{"compound": "LuBi2O4Cl", "space_group": "P4/mmm", "system": "-1.5% biaxial strain in the (001) plane", "method": "DFT (PBE)", "lowest q = 0 optical phonon frequency ν_opt (minus sign if imaginary) [cm-1]": 56.08, "average high-frequency dielectric constant": 5.412}
{"compound": "MoTe2", "system": "sheet, +4.8% uniaxial strain along a shortest lattice vector", "method": "r2SCAN meta-GGA", "lowest q = 0 optical phonon frequency ν_opt (minus sign if imaginary) [cm-1]": 115.0}